Formula & System & Method & Electron effective mass [m_e] \\
\hline
rhombohedral perovskite KNbO$_3$ & -2.25% equibiaxial strain in (0001), other strain components zero & RPBE & 0.96 \\